Calculated properties

cadmium diphosphide (CdP2) (Pna21), germanium atom occupying a phosphorus lattice site (Ge(P)), site 4a at 0.12 0.44 0.35 by r²SCAN with HSE06 band edges → transition level above valence band (+1/0) 0.09 eV, transition level below conduction band (+1/0) 2.03 eV, transition level above valence band (0/-1) 0.72 eV, transition level below conduction band (0/-1) 1.39 eV
zinc telluride (ZnTe), lithium atom occupying a zinc lattice site (Li(Zn)) by DD-RSH-CAM → transition level above valence band (0/-1) 0.07 eV, transition level below conduction band (0/-1) 2.73 eV; vs lab value: ZnTe (F-43m): defect level above the valence band 58 meV (for Li, acceptor, cation site), defect level above the valence band 60.6 meV (for Li, acceptor, Zn site)